vdW-DF-C09 run on MoNi5 (100) surface [Cmmm], film thickness 3.6 Å (remark: doubtful: it includes the strain energy of another functional's geometry) finished: γ_surf = 3.24 J/m²
DFT-HSE06 run on HfNH [F-43m], (110) surface, 5.2 Å film finished: γ_surf = 1.64 J/m²
r2SCAN+D3(BJ) run on Au3InGaSb (001) surface [P21/m], film thickness 8.1 Å (remark: doubtful: it includes the strain energy of another functional's geometry) finished: γ_surf = 0.82 J/m²
HSEsol run on ruthenium dioxide (110) surface [P42/mnm], film thickness 15.8 Å (remark: doubtful: it includes the strain energy of another functional's geometry) finished: γ_surf = 1.80 J/m²
DFT-r2SCAN run on La2NiAl4Ge2 (101) surface [I4/mmm], film thickness 4.1 Å finished: γ_surf = 1.29 J/m²
MACE-MPA-0 (machine-learned potential) run on yttrium niobate (010) surface [P2/c], film thickness 5.4 Å finished: γ_surf = 1.06 J/m²
DFT-r2SCAN run on Ir2NiO6 (001) surface [P42/mnm], film thickness 13.9 Å (remark: doubtful: it includes the strain energy of another functional's geometry) finished: γ_surf = 2.67 J/m²
DFT-r2SCAN run on LuCu2Si2 (100) surface [I4/mmm], film thickness 5.8 Å finished: γ_surf = 1.82 J/m²
MACE-MPA-0 (machine-learned potential) run on MnBSi [P21/m], (010) surface, 7.1 Å film finished: γ_surf = 1.77 J/m²
DFT-PBEsol run on BaMnRuP2 (100) surface [I-4m2], film thickness 7.8 Å finished: γ_surf = 1.48 J/m²
DFT-PBEsol run on SrCa8Pd6 (11-20) surface [R-3], film thickness 8.6 Å finished: γ_surf = 0.79 J/m²
vdW-DF-cx run on K3Sb2 [C2/c], (110) surface, 6.4 Å film (remark: doubtful: it includes the strain energy of another functional's geometry) finished: γ_surf = 0.30 J/m²
DFT (LDA) run on potassium hexafluoronickelate(IV) [Fm-3m], (111) surface, film thickness 14.0 Å finished: γ_surf = 0.28 J/m²
HISS+SOC run on BaSrW2O8 [I-4m2], (100) surface, 7.8 Å film (remark: doubtful: it includes the strain energy of another functional's geometry) finished: γ_surf = 0.30 J/m²
DFT-r2SCAN run on blossite (copper pyrovanadate), (010) surface, film thickness 10.2 Å (remark: not the ground state) finished: γ_surf = 0.52 J/m²
DFT-HSE06 run on GaSiO3 (11-20) surface [P-31m], film thickness 9.4 Å finished: γ_surf = 1.19 J/m²
PET-OMat-S (machine-learned potential) run on CoNi3Cu2 [P3m1], (11-20) surface, 7.4 Å film finished: γ_surf = 2.20 J/m²
N12 run on La2IrPd (010) surface [P21/m], film thickness 6.5 Å (remark: doubtful: it includes the strain energy of another functional's geometry) finished: γ_surf = 1.13 J/m²
AM05 run on aluminum nitride (110) surface [P42/mnm], film thickness 13.1 Å (remark: doubtful: it includes the strain energy of another functional's geometry) finished: γ_surf = 2.68 J/m²
DFT-r2SCAN run on scheelite europium orthovanadate (001) surface, film thickness 8.5 Å finished: γ_surf = 0.79 J/m²
DFT-r2SCAN run on Ga4AlP4Sb (010) surface [Cm], film thickness 5.9 Å finished: γ_surf = 0.85 J/m²
DFT-PBEsol run on Rb2Si2Se5 [C2/c], (010) surface, 8.0 Å film finished: γ_surf = 0.09 J/m²
SCAN+rVV10 run on LuTeH (11-20) surface [P-6m2], film thickness 9.6 Å (remark: doubtful: it includes the strain energy of another functional's geometry) finished: γ_surf = 0.95 J/m²
DFT-r2SCAN run on CaGa2SiN4 (100) surface [I-42m], film thickness 7.4 Å finished: γ_surf = 2.44 J/m²
SevenNet-0 (machine-learned potential) run on Ti3IrO (110) surface [Cmcm], film thickness 5.7 Å (remark: doubtful: the cells may differ in a second way, such as a distortion that only some of them made, so their differences needn't come from the stated change) finished: γ_surf = 1.65 J/m²
r2SCAN+rVV10+SOC run on Sc4IrBi2 (101) surface [I4/mcm], film thickness 12.3 Å (remark: doubtful: it includes the strain energy of another functional's geometry) finished: γ_surf = 1.36 J/m²
vdW-DF2 run on Ti2RhSi2 [C2/m], (001) surface, 7.9 Å film finished: γ_surf = 1.67 J/m²
vdW-DF-cx run on Mg3WN3 (001) surface [Cmcm], film thickness 4.4 Å (remark: doubtful: it includes the strain energy of another functional's geometry) finished: γ_surf = 1.30 J/m²
r2SCAN+SOC run on PtSbAs [P21/c], (010) surface, 9.4 Å film (remark: doubtful: it includes the strain energy of another functional's geometry) finished: γ_surf = 1.05 J/m²
DFT (LDA) run on Sc4Zr5 (110) surface [I4/mmm], film thickness 13.5 Å (remark: doubtful: it includes the strain energy of another functional's geometry) finished: γ_surf = 1.38 J/m²
SevenNet-l3i5 (machine-learned potential) run on palladium monotelluride (11-20) surface [R3m], film thickness 5.5 Å finished: γ_surf = 0.28 J/m²
DFT-r2SCAN run on Ta2Mo5 (10-11) surface [R-3m], film thickness 3.8 Å finished: γ_surf = 3.22 J/m²